Simulation summary

LiB5S2 (space group I422, No. 97) was studied in DFT (PBE), where its calculated minimum vertical gap between the valence and conduction bands equals 1.80 eV.
Within hybrid DFT (HSE06), RbKTiSe3 (space group Cmcm) is found to have a calculated minimum vertical gap between the valence and conduction bands of 2.13 eV.
Within DFT (r2SCAN), Cu3PdBa2 (space group P6/mmm, No. 191) is found to have an elastic shear modulus of 22 GPa and a Young's modulus E of 57 GPa.
Within DFT (PBE), MoS2 (space group R3m, No. 160) is found to have a volumetric mass density of 4.07 g/cm3, an energy above the convex hull of competing phases of -292 meV per atom and a cohesive energy Ec of 5.04 eV atom⁻¹. When MoS2 (2H, P63/mmc) is measured, the density is 4.9 g/cm³. When MoS2 (P63/mmc) is measured, the cohesive energy is 5.13 eV per atom (heats of formation).
Within r²SCAN+rVV10, VTlK2Se4 (space group I-42m, No. 121) is found to have a volume per atom of 29.5 Å^3/atom.
Within r²SCAN+rVV10, SnTiS3 (space group R-3, No. 148) is found to have a calculated minimum vertical gap between the valence and conduction bands of 0.35 eV.
AsTeO4F (space group P4/n, No. 85) was studied in r²SCAN+D4, where its volume per atom equals 14.4 Å^3/atom.
Re2CuO8 (space group C2/m, No. 12) was studied in DFT (r2SCAN), where its E_form equals -1.55 eV atom⁻¹.
Within DFT (r2SCAN), ZnLu2GeO6 (space group P2_1/c, No. 14) is found to have a calculated minimum vertical gap between the valence and conduction bands of 4.12 eV.
Within DFT (r2SCAN), LiVO5P (space group Pnma, No. 62) is found to have a volumetric mass density of 3.35 g/cm3, an energy above the convex hull of competing phases of -34 meV per atom and a cohesive energy Ec of 5.56 eV atom⁻¹.
Within r²SCAN+rVV10, Sn3O4 (space group P21/c) is found to have an E_form of -1.65 eV atom⁻¹.
Within DFT (r2SCAN), GaFe3Te2 (space group P6_3/mmc, No. 194) is found to have a volumetric mass density of 6.62 g/cm3, an energy above the convex hull of competing phases of 90 meV per atom, a cohesive energy Ec of 3.67 eV atom⁻¹ and a DOS at EF of 0.61 per eV per atom.
AgLuSrTe3 (space group Cmcm, No. 63) was studied in DFT (r2SCAN), where its E_form equals -1.35 eV atom⁻¹.
Within DFT (r2SCAN), YFe2Si2 (space group I4/mmm) (no spin) is found to have a volume per atom of 14.8 Å^3/atom.
Mo3Ti9Si4B2 (space group P-62m, No. 189) was studied in DFT (r2SCAN), where its elastic shear modulus equals 95 GPa and its Young's modulus E equals 242 GPa.
Within DFT (PBE), YNaBr4 (space group P2/m, No. 10) is found to have a total magnetic moment per atom of 0.00 Bohr magnetons per atom.